How well do first-principles methods describe Lu5Ir4Si10 (P4/mbm)?

Band gap: calculated: r2SCAN 0.00 eV | measured: 0 eV (tP38 (Co4Sc5Si10 type), a metal, no gap)